{"compound": "Mo3PN4", "space_group": "R3m", "method": "r²SCAN+rVV10", "formation energy [eV per atom]": -0.63}
{"compound": "Y2Cu2MgS5", "space_group": "C2/m", "method": "r²SCAN+rVV10", "formation energy [eV per atom]": -1.60}
{"compound": "VTiN₂", "space_group": "R3̄m, No. 166", "method": "DFT-r2SCAN", "formation energy [eV per atom]": -1.62}
{"compound": "V₂Ba₂Se₅", "space_group": "P1̄, No. 2", "method": "DFT-r2SCAN", "formation energy [eV per atom]": -1.58}
{"compound": "Lu3CdN", "space_group": "Pm-3m", "method": "DFT-r2SCAN", "formation energy [eV per atom]": -1.00}
{"compound": "TiPb₃O₆", "space_group": "Cmc2₁, No. 36", "method": "r²SCAN+rVV10", "formation energy [eV per atom]": -1.76}
{"compound": "RuGa₂OS₂", "space_group": "Cm, No. 8", "method": "r²SCAN+rVV10", "formation energy [eV per atom]": -0.65}
{"compound": "NiIn2GeO6", "space_group": "P1", "method": "r²SCAN+U", "formation energy [eV per atom]": -1.76}
{"compound": "TaRuHfO₇", "space_group": "P2₁/c, No. 14", "method": "r²SCAN+rVV10", "formation energy [eV per atom]": -2.60}
{"compound": "CrB-type YGe", "method": "DFT-r2SCAN", "formation energy [eV per atom]": -0.98}
{"compound": "Ni₂Sb₂Se₅", "space_group": "P2₁/m, No. 11", "method": "r²SCAN+rVV10", "formation energy [eV per atom]": -0.27}
{"compound": "FrRb2NaRu2O8", "space_group": "P-3m1", "method": "DFT-r2SCAN", "formation energy [eV per atom]": -1.48}
{"compound": "WIn₂N₂", "space_group": "P6₃/mmc, No. 194", "method": "DFT-r2SCAN", "formation energy [eV per atom]": -0.28}
{"compound": "AgNaSiF₆", "space_group": "Pnma, No. 62", "method": "DFT-r2SCAN", "formation energy [eV per atom]": -2.86}
{"compound": "TiCuSbS₄", "space_group": "Pnma, No. 62", "method": "r²SCAN+rVV10", "formation energy [eV per atom]": -0.84}
{"compound": "ScSb₃Te₆", "space_group": "C2/m, No. 12", "method": "r²SCAN+rVV10", "formation energy [eV per atom]": -0.45}